formula, case, functional, remark, result
iron at the Σ3 (111)[1-10] symmetric tilt grain boundary in fcc copper, one solute atom per 0.66 nm², RPBE, only its sign in r2SCAN was checked against measurements, "Rice-Wang strengthening energy per solute atom (positive = strengthening, negative = embrittling), solute in its most stable site on either fracture surface 0.01 eV"
Ni at the Ir(111)/TaN(0001) coincidence interface with Ta-terminated WC-type TaN, "one solute atom per 1.02 nm², matched at 16:13 surface cells, rotated by 13.9°, TaN strained by 2.7% and 2.7%", RPBE, "the same calculation in r2SCAN missed its lab check; an idealized interface, with no sites tried inside the TaN; the conductor would break within itself first", "change in ideal work of separation per segregant atom, Rice-Wang thermodynamic model, segregant on the Ir fracture surface (negative if embrittling) 0.08 eV"
Ir segregant at the N-terminated Cu(111)/TiN(111) coincidence interface, "one solute atom per 0.66 nm², matched at 4:3 surface cells, rotated by 30°, TiN strained by -2.4% and -2.4%", RPBE, "the same calculation in r2SCAN missed its lab check; an idealized interface, with no sites tried inside the TiN", "Rice-Wang embrittlement energy per solute atom, signed negative for embrittlers and positive for cohesion enhancers, solute ending up on the TiN fracture surface 1.77 eV"
substitutional Sn on Ti sites at the (131) twin boundary of C54-TiSi2, "one solute atom per 0.73 nm², with a the shortest axis and c the longest", r²SCAN, not checked against measurements; may depend strongly on the coverage, "solute-induced change in the work of separation per solute atom in the Rice-Wang model, solute staying where cleavage leaves it (negative = embrittling) -1.68 eV; change in the Griffith work of interfacial separation due to the solute (solute left at the site where cleavage finds it) -0.37 J/m²; segregation energy at the free surface without solute redistribution after cleavage, zero at a substitutional site in bulk TiSi2 (negative = segregates) -2.16 eV"
Be at the Cu(111)/Ru(0001) coincidence interface, "one solute atom per 0.72 nm², matched at 13:12 surface cells, rotated by 16.1°, Ru strained by -2.7% and -2.7%", RPBE, "the same calculation in r2SCAN missed its lab check; an idealized interface, with no sites tried inside the Ru; the conductor would break within itself first", "change in ideal work of separation per segregant atom, Rice-Wang thermodynamic model, segregant on the Ru fracture surface (negative if embrittling) 0.53 eV"
platinum at the [1-10] tilt Σ3 (111) symmetric coincidence-site-lattice grain boundary in BCC Mo, one solute atom per 0.69 nm², RPBE, only its sign in r2SCAN was checked against measurements, "Rice-Wang strengthening energy per solute atom (positive = strengthening, negative = embrittling), solute in its most stable site on either fracture surface -0.07 eV"
Ni substituting for Mo at the tetragonal MoSi2(110)/Ti-terminated TiN(111) coincidence interface, "one solute atom per 0.71 nm², matched at 4:9 surface cells, rotated by 0.1°, TiN strained by 0.9% and 0.6%", RPBE, "the same calculation in r2SCAN missed its lab check; an idealized interface, with no sites tried inside the TiN; the conductor would break within itself first", "Rice-Wang embrittlement energy per solute atom, signed negative for embrittlers and positive for cohesion enhancers, solute ending up on the MoSi2 fracture surface -0.52 eV"
substitutional Mn on Al sites at the RuAl(110)/3C-SiC(111) interface (Si-terminated SiC), "one solute atom per 1.64 nm², matched at 13:20 surface cells, rotated by 16.1°, SiC strained by 0.8% and -1.3%", GGA-PBEsol, "the same calculation in r2SCAN missed its lab check; an idealized interface, with no sites tried inside the SiC", "Rice-Wang embrittlement energy per solute atom, signed negative for embrittlers and positive for cohesion enhancers, solute ending up on the RuAl fracture surface -0.06 eV"